We ran SCAN on Ti$_{3}$Pt$_{2}$NiSi$_{3}$ in Imm2, orthorhombic and found that its electron band mass is 1.49 m_0.

When NaInHfF6 in P312 (+3% biaxial strain in the (10-10) plane) is calculated with r²SCAN, the electron band mass is 0.74 m_0.

When RbTaF$_{6}$ in Cmme, orthorhombic (at a pressure of 2.5 GPa) is calculated with optB88-vdW (remark: doubtful), the electron band mass is 9.03 m_0.

When LaTaO$_{4}$ in I4$_{1}$/a, tetragonal (at a pressure of 20 GPa) is calculated with r²SCAN, the electron band mass is 1.73 m_0.

When BeCdHgTe$_{3}$ in Cm, monoclinic is calculated with PBEsol, the electron band mass is 0.07 m_0.

When Hf$_{2}$GeSiO$_{8}$ in P2/m, monoclinic (in the unit cell of Hf$_{2}$SnSiO$_{8}$) is calculated with TPSS, the electron band mass is 0.39 m_0.

Experiment gives BP (zincblende, F-43m) an electron mass of 0.67 m_e (300 K). We ran HSE06 on BP in P6$_{3}$/mmc, hexagonal and found that its electron band mass is 0.42 m_0.

We ran PBEsol+D3(BJ) on Al2PAs in Pmn21 and found that its electron band mass is 0.32 m_0.

We ran PBEsol+U on Ca2UAs2O10 in C2/m (remark: doubtful) and found that its electron band mass is 8.39 m_0.

When Sb2S3 in R-3c (at 1 GPa) is calculated with LDA, the electron band mass is 0.27 m_0.

We ran r²SCAN+D3(BJ) on HfO3 in Cmcm and found that its electron band mass is 0.96 m_0.

When SnHg$_{3}$S$_{4}$ in P$\bar{4}$3m, cubic (ε$_{biax}$ = +1% in the (001) plane) is calculated with LDA (remark: doubtful: the gap is so narrow that the bands may be inverted), the electron band mass is 0.28 m_0.

We ran HSE06+D3(BJ) on C$_{14}$H$_{10}$N$_{4}$O$_{4}$ in P$\bar{1}$, triclinic (under uniaxial strain of -0.8% in the [100] direction) (remark: doubtful) and found that its electron band mass is 4.31 m_0.

We ran PBEsol on YAlGeO$_{5}$ in Pbam, orthorhombic and found that its electron band mass is 0.45 m_0.

When cubic perovskite PbHfO$_{3}$ is calculated with LDA, the electron band mass is 0.26 m_0.

We ran PBEsol on Na$_{2}$ScCoO$_{4}$ in P2/m, monoclinic and found that its electron band mass is 1.23 m_0.